First-principles data

We ran HSE06 hybrid DFT on an Y-on-Al substitution complexed with a Ge-on-Al substitution (YAl–GeAl) in alpha-alumina [R-3c, No. 167] (charge 0, spin 1/2, about C3 symmetry, nucleus: O with 4 Al at 1.83 to 1.99 Å, 4.19 Å from the atom with the most spin, mean of 3 alike) (remark: this charge is never the stable one) and found that its isotropic part of the ¹⁷O hyperfine tensor is -5.39 MHz, its electron–nuclear dipolar coupling constant T for ¹⁷O (A∥ = A_iso + 2T) is -0.75 MHz, its ¹⁷O quadrupole coupling constant is 2.19 MHz, its η is 0.69, its Voronoi atomic spin population ρ is 0.005 electrons and its s-orbital spin population in the atom's PAW sphere is 0.001 electrons.
We ran PBEsol on HSE06 geometries on an Y-on-Hf substitution complexed with a Nb-on-Hf substitution (YHf–NbHf) in m-hafnium oxide (charge +1, spin 1/2, about C1 symmetry, nucleus: O with 3 Hf at 2.03 to 2.16 Å, 2.74 Å from the atom with the most spin) and found that its isotropic part of the ¹⁷O hyperfine tensor is -6.18 MHz, its electron–nuclear dipolar coupling constant T for ¹⁷O (A∥ = A_iso + 2T) is -13.4 MHz, its ¹⁷O quadrupole coupling constant is -1.28 MHz and its Voronoi atomic spin population ρ is 0.086 electrons.
We ran HSE06 hybrid DFT on a Mg-on-Zr substitution complexed with a Cl-on-O substitution (MgZr–ClO) in monoclinic zirconia (charge -2, spin 1/2, on the O site with 3 Zr at a mean 2.09 Å, about C1 symmetry, nucleus: O with 4 Zr at 2.12 to 2.29 Å, 2.12 Å from the atom with the most spin) and found that its isotropic part of the ¹⁷O hyperfine tensor is 1.27 MHz, its electron–nuclear dipolar coupling constant T for ¹⁷O (A∥ = A_iso + 2T) is -6.57 MHz, its ¹⁷O quadrupole coupling constant is -0.37 MHz, its η is 0.73, its Voronoi atomic spin population ρ is 0.073 electrons and its PAW-sphere p spin population of the atom is 0.015 electrons.